{"formula": "H interstitial near the amorphous Al2O3/amorphous SiO2 interface", "case": "1.5 Å from interface 2 in a-SiO2, bonded to 1 O for q = +1 and to 1 Al for q = -1", "xc": "r²SCAN", "remark": "one site in one model; a metastable level in HSE06; its depth differs with its charge; the same calculation in HSE06 missed its lab check", "transition level above valence band of amorphous Al2O3 (0/-1) [eV]": 1.03}